First-principles data

We ran r2SCAN+rVV10 on a free-standing (-111) film of 8 cation layers cut from monoclinic (P21/c) ZrO2 (with 4 H2O taken up on each face per 44 Å² cell) (remark: not checked against measurements; some molecules are loosely bound and turn easily; sensitive to the arrangement of H) and found that its interplanar spacing of cation planes 7 and 8, indexed from the surface with the higher vacuum energy level is 3.161 Å.
We ran r2SCAN+rVV10 on a substrate-free HfO2 film with a thickness of 8 cation layers, cut parallel to the (011) plane of the polar Pca21 crystal (polar axis c, 1×2 cell, with 1 × (F⁻ added on the positive face and O replaced by F on the negative face) per 74 Å² cell) (remark: not checked against measurements) and found that its interlayer spacing between cation layers 7 and 8 (numbered from the positively polarized surface) is 1.530 Å.
We ran r2SCAN+rVV10 on a substrate-free Hf0.5Zr0.5O2 film with a thickness of 12 cation layers, cut parallel to the (011) plane of the polar Pca21 crystal (polar axis c, Hf and Zr in alternate planes, with 1 × (OH⁻ added on the positive face and H⁺ added on the negative face) per 37 Å² cell) (remark: not checked against measurements) and found that its interlayer spacing between cation layers 7 and 8 (numbered from the positively polarized surface) is 1.769 Å, its interlayer spacing between cation layers 8 and 9 (numbered from the positively polarized surface) is 1.809 Å, its interlayer spacing between cation layers 9 and 10 (numbered from the positively polarized surface) is 1.753 Å, its interlayer spacing between cation layers 10 and 11 (numbered from the positively polarized surface) is 1.869 Å and its interlayer spacing between cation layers 11 and 12 (numbered from the positively polarized surface) is 1.612 Å.